Calculated properties

Ba₂SrTaO₆ (space group No. 12), (010) surface, 6.0 Å thin film by r2SCAN meta-GGA -> γ_surf 0.88 J/m^2
CaRh2Ge2 (space group P4/nmm), (100) surface, 6.3 Å film by GGA-PBEsol -> γ_surf 1.30 J/m^2